compound & system & functional & remark & binding energy to the wall (positive if they attract) [eV] & size of its energy difference between the two domains [eV] \\
\hline
substitutional V on the Nb site at the 180° (11$\bar{2}$0) domain wall of LiNbO$_{3}$ (R3c) & Y-type domain wall, defect charge 0, position (0, 0, 0) referred to the paraelectric parent's rhombohedral cell, one defect per 82 Å² in the wall plane & r²SCAN+rVV10 & not checked against measurements & -0.017 & 0.000 \\
substitutional Sc_Hf defect at the (100) 180° domain wall of Pca2_1 Hf$_{0.5}$Zr$_{0.5}$O$_{2}$ & with the tetragonal pattern reversed and the polar layers in register, cations ordered in planes that alternate along c, charge -1, defect at (0, 0, 0) of the non-polar parent's cell, one defect per 51 Å² of wall & PBEsol on r²SCAN+rVV10 geometries & not checked against measurements; uncorrected for its images' field, which can attract the wall & 0.066 & 0.005 \\
paired Sc_Al and V_N at the 180° DW on (11$\bar{2}$0) in wz-AlN & armchair wall between inversion domains, defect charge +1, coordinates (0.333, 0.667, 0) and (-0.333, 0.333, 0) referred to the nonpolar parent cell, one complex in 107 Å² of wall & r²SCAN on r²SCAN+rVV10 geometries & not checked against measurements; uncorrected for its images' field, which can attract the wall & 0.279 & 0.000 \\
Mg in place of Ti paired with a vacancy of O at the head-to-tail 90° domain wall on (101) in tetragonal PbTiO3 & charge 0, defect at (0.5, 0.5, 0.5) and (0.5, 0.5, 0) of the non-polar parent's cell, one defect per 89 Å² of wall & r²SCAN+rVV10 & not checked against measurements & 0.325 & 0.111 \\